Computed values

revPBE+D3(BJ) gives tetragonal In2PN (P-4m2) (remark: doubtful: it includes the strain energy of another functional's geometry) an excess enthalpy over a mechanical mixture of F-43m InP and F-43m InN of 130.8 meV atom⁻¹.